DFT results

Calculations on NbGaO4 (Cmmm) with PET-OMat-S (machine-learned potential) yield a shear modulus (Hill average) of 92.48 GPa, a Young's modulus (Hill average) of 235.3 GPa, a Poisson's ratio (Hill average) of 0.272, a longitudinal speed of sound in a polycrystal of 7.340 km/s, a transverse speed of sound in a polycrystal of 4.106 km/s and an elastic Debye temperature of 604.0 K. With PET-MAD-S 1.6 (machine-learned potential), we obtain for TiCuAu2Te4 (I-42m) a shear modulus (Hill average) of 4.29 GPa, a Young's modulus (Hill average) of 12.57 GPa, an elastic constant C11 of 62.73 GPa, an elastic constant C12 of 61.10 GPa, an elastic constant C13 of 53.40 GPa and an elastic constant C33 of 64.24 GPa.